BaAl2O4 (R-3m), (0001) surface / the study of adsorption in HSE06 (starting from r²SCAN's structures) / fluorine adsorption energy calculated with the HSE06 hybrid functional 1.75 eV
Ba8V15ReO40(SeO3)8 (#6) / r2SCAN (remark: the magnetic order is undecided) / largest atom-resolved magnetic moment 0.32 Bohr magnetons / saturation magnetization 0.02 T / modulus of the electron spin polarization P(EF) 70 %
C11b WSi2(103) surface / r2SCAN / surface energy per unit area 2.6 J/m2
Cs2ZrTe3O12 (#212) / r2SCAN / mean atomic volume 15 Å³/atom